ordered GaP<sub>0.75</sub>As<sub>0.25</sub> (Cm) | r2SCAN+D3(BJ) | incompressibility: 87 GPa
TaSiC<sub>2</sub> (R3m), lattice fixed to that of TiSiC<sub>2</sub> | r²SCAN | incompressibility: 252 GPa